First-principles data

InGa₃Al₂N₃AsP₂ (P1) by PBEsol -> cell volume per atom 16.3 Å³/atom